Computed values

C$_{18}$H$_{16}$F$_{4}$N$_{2}$ (space group P-1, #2) by r²SCAN+rVV10 => number of 2p electrons per fluorine atom in filled states 5.3, mean energy of the filled fluorine 2p states measured from the valence band edge -5.78 eV
BaLa5P6 (space group C2/m) by r²SCAN+rVV10 => number of 5p electrons per barium atom in filled states 6.0, mean energy of the filled barium 5p states measured from the Fermi level -12.03 eV, number of 5d electrons per lanthanum atom in filled states 1.9, number of 4f electrons per lanthanum atom in filled states 0.2, mean energy of the filled lanthanum 4f states measured from the Fermi level -0.72 eV, number of 3p electrons per phosphorus atom in filled states 4.0